CCSD(T)//ωB97X-D3(BJ) run on the gas-phase oxidative addition Ru(CH2CHCH2)2 + CH4 → RuH(CH2CHCH2)2(CH3) (remark: the same calculation in ωB97M-V missed its lab check on activation energies; its basis overbinds saddles with such heavy atoms, so the barrier is probably too low) finished: transition-state enthalpy at 298 K (relative to the separated reactants, singlet path, step 2 of 2) = 10.7 kJ/mol
DD-r2SCAN run on cubic Sc2O3 (space group Ia-3), F on O's site next to F on O's site, in its lowest form at each charge (remark: not checked against measurements) finished: transition level above valence band (0/-1) = 6.00 eV, pressure coefficient of the transition level's height above the valence band (0/-1) = 15 meV/GPa, pressure coefficient of the transition level's depth below the conduction band (0/-1) = -7 meV/GPa
r²SCAN run on RuAl (space group No. 221), vacancy-mediated Re diffusion, from substitutional Re on the Ru sublattice plus an Ru vacancy, the most stable pair having Re on an Al site (remark: not checked against measurements; an upper bound; activation energies built on it missed their lab check) finished: migration barrier (in all three dimensions) = 2.40 eV, top of the highest hop in which the guest moves (above the lowest guest-vacancy pair) = 2.29 eV
B2GP-PLYP-D3(BJ)//ωB97X-D3(BJ) run on gas-phase dissociative ionization e⁻ + LaCp2Br → LaCpBr⁺ + Cp + 2 e⁻ (remark: not checked against measurements) finished: thermochemical threshold energy at 0 K = 9.79 eV
r2SCAN molecular dynamics run on fluorinated monoclinic HfO2(-111), with 18.3 F per nm², one impact of a neutral 35 eV Ar atom, incident along the normal, aimed at a point 0.1 Å from the highest atom, which is F, on a line that passes 0.08 Å from F 1.8 Å above the top and 0.69 Å from Hf at the top, slab at 0 K (remark: the total energy wasn't well conserved; one trajectory, not a mean) finished: greatest recoil energy of any of the slab's O atoms = 1.15 eV, greatest recoil energy of any of the slab's Hf atoms = 7.36 eV, greatest recoil energy of any of the slab's F atoms = 19.51 eV
r²SCAN run on 2H-AlN, O(N)–H(i), overall spin moment 1 μB when the defect charge is +1, 0 μB when it is 0 (remark: one charge is never the lowest (negative U); such barriers missed their lab check, and real ones can be far lower) finished: classical capture barrier from the configuration-coordinate curves (electron capture at charge +1) = 0.98 eV, Marcus capture barrier (electron capture at charge +1) = 1.44 eV, classical capture barrier from the configuration-coordinate curves (hole capture at charge 0) = 0.00 eV, Marcus capture barrier (hole capture at charge 0) = 0.02 eV
r2SCAN on HSE06 geometries run on rutile (TiO2), Al(Ti)–F(O), charge -1, spin 1/2, about C1 symmetry, nucleus: Ti with 6 O at 1.88 to 2.06 Å, 2.89 Å from the atom with the most spin finished: net spin on the atom (in its Voronoi cell) = 0.105 electrons
r²SCAN run on Rh (space group No. 225), Ru-O pair (Ru on Rh's site and interstitial O), 108-site supercell, pair separation 3.19 Å, 2 common host neighbors, O coordinated by 4 Rh finished: shortest O-Rh distance = 1.91 Å
GGA-PBEsol run on Ag at the Ir(111)/β-Si3N4(0001) coincidence interface, 1.60 nm² of interface per solute atom, surface cell ratio 25:3, relative rotation 30°, residual Si3N4 strain 3.2% / 3.2% (remark: the same calculation in r2SCAN missed its lab check; an idealized interface, with no sites tried inside the Si3N4; the fracture surfaces are metastable) finished: Rice-Wang change in the work of separation per solute atom (negative if embrittling) (solute on the Ir fracture surface) = 0.03 eV
LDA on r2SCAN+rVV10 geometries run on shorted capacitor of polar (Pca21) Hf0.5Zr0.5O2 (001) on Ti-ended TiN(111) and under RuAl(110), 8 cation planes thick, ordered alloy, rock-salt TiN and CsCl-type RuAl strained to fit the film, abrupt single-domain model, polarization counted from cubic fluorite, polarized toward the top interface (remark: the same calculation in HSE06 missed its lab check) finished: electron barrier (interface that the polarization points away from) = 0.81 eV, electron barrier (interface that the polarization points toward) = 1.54 eV, hole barrier (interface that the polarization points away from) = 3.21 eV, hole barrier (interface that the polarization points toward) = 2.48 eV
DD-PBE0 on HSE06 geometries run on HfZrO4 (space group No. 7), C(O)–Y(Hf), polar orthorhombic phase, Hf and Zr in alternate (001) planes, charge 0, spin 1/2, on the O site with 2 Hf and 2 Zr at a mean 2.19 Å, about C1 symmetry, nucleus: O with 2 Zr at 1.99 to 2.15 Å and 1 Y at 2.25 Å, 2.62 Å from the atom with the most spin (remark: this charge is never the stable one; the sign means little, as η is near 1) finished: quadrupole coupling eQVzz/h of ¹⁷O = 1.07 MHz
r²SCAN run on amorphous In-Ga-Zn oxide (In:Ga:Zn = 2:3:1), Ga atom (bonded to 4 O; to 5 O without the defect; 3.01 Å from the defect) at an O vacancy (charge +2; the missing O was bonded to 1 In and 2 Ga; nearest metals Ga at 2.0 Å, In at 2.0 Å, Ga at 3.0 Å, Ga at 3.1 Å and Ga at 3.5 Å) (remark: such values missed their lab check; a learned potential made the glass) finished: quadrupole coupling C_Q of ⁷¹Ga = -25.6 MHz, field-gradient asymmetry η = 0.38
PBEsol on HSE06 geometries run on α-Al2O3 (space group No. 167), Cl(O)–Zr(Al), charge +1, spin 1/2, about C1 symmetry, nucleus: Al with 6 O at 1.84 to 2.00 Å, 3.46 Å from the atom with the most spin finished: quadrupole coupling eQVzz/h of ²⁷Al = -4.65 MHz, net spin on the atom (in its Voronoi cell) = 0.006 electrons
PBEsol on HSE06 geometries run on zinc-blende InP, Mg(In)–V(P), charge +1, spin 1/2, about C3v symmetry, nucleus: P with 4 In at 2.55 to 2.56 Å, 6.31 Å from the atom with the most spin, mean of 6 alike (remark: this charge is never the stable one) finished: net spin on the atom (in its Voronoi cell) = 0.005 electrons
r2SCAN+rVV10 run on MoO2Cl2 on an a-Ta2O5 surface with an OH density of 4.7 nm⁻², undissociated, 0.79 molecules/nm² (remark: not checked against measurements; distant slab atoms move, so it may depend on the cell's size; one small patch, and a learned potential made the glass; the surface is metastable, as it has a lower form) finished: adsorption energy (negative if bound) = -1.59 eV
r²SCAN run on Ga-Zn-O in the amorphous phase (Ga:Zn at. ratio 5:1), Ga atom (bonded to 4 O; to 5 O without the defect; 3.90 Å from the defect) at an O vacancy with one H 2.1 Å away (charge -1; as H on metal; the missing O was bonded to 3 Ga; the metals nearest to the vacant site are Ga at 1.5 Å, Ga at 1.6 Å, Ga at 2.1 Å, Ga at 3.2 Å and Zn at 3.3 Å) (remark: not checked against measurements; a learned potential made the glass; metals trap two of the electrons; without the cell's charged background, about 0.2 eV higher per unit of positive charge; with the core hole its sign may differ) finished: initial-state Ga 1s binding-energy shift (relative to its element's mean in the defect-free film) = 0.16 eV, initial-state Ga 1s binding-energy shift (relative to the same atom without the defect) = 0.04 eV
ωB97M-V/C-PCM//B3LYP-D4 run on scission by aqueous HF2⁻ of the Ti–N bond in a TiF3-NH2 cluster modeling the oxidized surface of titanium nitride, pathway with the entering group first bound to the metal, at 1 M etchant with 3 more explicit waters (remark: this method missed its lab check; another path, with a much lower barrier, may be taken instead; the metal has fewer neighbors than in many solids, so may react far more easily than its film; the metal may hold too few waters; ωB97M-V's barriers on metals are below measured ones) finished: Gibbs energy barrier at 25 °C (largest rise from the reactants or any minimum reached first) = 47.4 kJ/mol, log10 of the Eyring rate per bond in s⁻¹ (25 °C, 1 mol/L of etchant) = 4.5
r2SCAN on r2SCAN+rVV10 geometries run on bare Al(111), C atom (in C3H9Si; bonded to 3 H and Si; one of 3 alike) of the adsorbed product of the step SiHMe3 → SiMe3* + H*, coverage 0.91 per nm² (remark: the product may have lower forms) finished: Bader charge of C (ground state) = -0.75 e, Bader charge of C (with the core hole, counting its charge) = -1.40 e, adsorbate's gain of Bader electrons with the core hole (which overstates the charge transfer) = 0.45
PBEsol + non-self-consistent spin-orbit coupling on rescaled r2SCAN geometries run on TaN (space group No. 225), free-standing 1.91 nm thick (111) film, thickness 15 atomic layers, two Ta-terminated surfaces, T = 300 K, I ∥ [1-21] (remark: not checked against measurements) finished: ballistic conductance per width (Fermi level shifted by -0.2 eV) = 19.7 G₀/nm, ballistic conductance per width (Fermi level shifted by -0.1 eV) = 20.6 G₀/nm, ballistic conductance per width (Fermi level shifted by +0.1 eV) = 22.7 G₀/nm, ballistic conductance per width (Fermi level shifted by +0.2 eV) = 22.5 G₀/nm
r²SCAN run on Cu (space group No. 225), ordered alloy with Bi on 1 of 16 Cu sites, Cu15Bi (neutral, Im-3m), loaded in tension along [110] with the transverse and shear stresses relaxed finished: true tensile stress (at 1% tensile strain) = 1.03 GPa, true tensile stress (at 2.5% tensile strain) = 2.22 GPa, true tensile stress (at 5% tensile strain) = 3.27 GPa, true tensile stress (at 6.2% tensile strain) = 3.51 GPa, true tensile stress (at 6.9% tensile strain) = 3.54 GPa, true tensile stress (at 7.5% tensile strain) = 3.52 GPa
rev-vdW-DF2 run on Cl adatom on the mixed Al/Co-terminated CoAl(110) surface, 1.5 chlorine atoms per square nanometre, energetically most favourable site finished: largest displacement of a host atom = 0.13 Å, strain energy of the host lattice = 0.14 eV
G0W0@ωB97X-D3(BJ)//ωB97X-D3(BJ) run on gaseous AcOEt, name: ethyl acetate (remark: not checked against measurements) finished: binding energy of occupied level 14 (counted from the highest, with levels of like energy grouped) = 21.2 eV, binding energy of occupied level 15 (counted from the highest, with levels of like energy grouped) = 24.0 eV, binding energy of occupied level 16 (counted from the highest, with levels of like energy grouped) = 25.2 eV, binding energy of occupied level 17 (counted from the highest, with levels of like energy grouped) = 31.3 eV, binding energy of occupied level 18 (counted from the highest, with levels of like energy grouped) = 33.8 eV
DD-PBE0 on HSE06 geometries run on zinc-blende GaP, Zr(Ga) center, charge -1, spin 1, about Td symmetry, nucleus: Zr with 4 P at 2.51 to 2.52 Å, part of the defect and with the most spin (remark: hardly checked against measurements for such a metal; a mean over unlike nuclei or directions; the orbital term is left out, and may be large; the isotropic part lacks core polarization) finished: axial ⁹¹Zr hyperfine coupling b (A∥ = a + 2b) = 0.00 MHz
optB88-vdW on rev-vdW-DF2 geometries run on unmodified gold (111), ordered monolayer of C6H6O (R-OH → RO* + ½ H2, R = phenyl), 3.43 molecules/nm², 1 per cell (remark: not checked against measurements; without the herringbone reconstruction) finished: reaction energy per molecule (from the uncoated surface and the gas, negative if favourable) = 0.29 eV
r2SCAN+rVV10 run on tetragonal P42/nmc Hf0.25Zr0.75O2 with Ti substituting 6.25% of the cations, 0 GPa, Zr23Hf7Ti2O64 quasirandom supercell, single configuration (remark: this method missed its lab check) finished: energy relative to the polar Pca21 phase = 29.4 meV per formula unit
r2SCAN+rVV10 run on Cl adsorbed on clean Si(111)-2×2 (adatom and rest-atom structure), 7.8 atoms/nm², reaction Cl(g) → Cl(surface), A = 1.53 nm² per surface cell (remark: this method missed its lab check on metals; a rebuilt layer, which a real surface needn't reach) finished: mean reaction energy (from zero up to this coverage) = -4.03 eV
binary-encounter-Bethe (BEB) theory on Hartree-Fock orbitals with an ωB97M-V threshold run on gaseous TeO2Br2, name: dibromodioxotellurium (remark: this method missed its lab check) finished: peak total electron-impact ionization cross section = 12.7 Å²
TASK on r2SCAN+rVV10 geometries run on 2H-MoSe2 (P63/mmc) with O on 1% of the Se sites (3.2×10²⁰ cm⁻³), bulk layered crystal, periodic array of neutral dopants, at the undoped r2SCAN+rVV10 lattice, no spin-orbit coupling (remark: not checked against measurements) finished: number of free carriers per dopant in the host's bands = 0.00
RPBE run on SiC (space group P63mc), wurtzite structure, in tension along [2-1-10], other stresses relaxed finished: true tensile stress (at 1% tensile strain) = 4.51 GPa, true tensile stress (at 2.5% tensile strain) = 10.8 GPa, true tensile stress (at 5% tensile strain) = 20.3 GPa, true tensile stress (at 7.5% tensile strain) = 28.4 GPa, true tensile stress (at 10% tensile strain) = 35.4 GPa, true tensile stress (at 12.5% tensile strain) = 41.1 GPa
harmonic transition-state theory on RPBE//rev-vdW-DF2 run on the reaction SiH2Cl2* → SiH2Cl* + Cl* on Co/Si-terminated CoSi(100) precovered with 1.3 iPr-amd per nm², 1.56 nm² cell, iPr-amd: N,N'-diisopropylacetamidinate (remark: the barrier may be too high, as the path starts above the reactants' lowest state) finished: log10 of the backward rate constant in s⁻¹ (300 °C, per site at unit coverages) = 3.0, log10 of the reaction probability per collision from the gas (300 °C, if the layer doesn't block it) = -8.5
r²SCAN run on CoSi2 (space group No. 225), cleavage through a sheet of Sb on Si sites in the (111) plane, C1 fluorite type, Sb density 2.05 nm⁻² (1/4 planar primitive cells), cell kept neutral, split between atomic planes 1.53 Å apart, Si as the outermost layer on each side finished: rigid separation energy (rigidly separated, far apart) = 2.928 J/m²
HSE06 on r2SCAN geometries run on a-InGaZnO (In:Ga:Zn = 2:1:1), Zn atom (neighbours O at 1.88, 2.05, 2.07 and 2.41 Å; H at 1.80 Å; nearest metal In at 2.83 Å; 1.8 Å from the defect) at an O vacancy holding one H (charge -1; as H on metal; the missing O was bonded to 1 Ga and 2 Zn; nearest metals Zn at 1.6 Å, Ga at 1.6 Å, Zn at 2.6 Å, Zn at 2.7 Å and Zn at 3.4 Å) (remark: such values missed their lab check; a learned potential made the glass; it may ionize in a larger cell; metals trap two of the electrons, and in HSE06 such forms are almost never as stable as charge +1) finished: quadrupole coupling C_Q of ⁶⁷Zn = 32.5 MHz, field-gradient asymmetry η = 0.46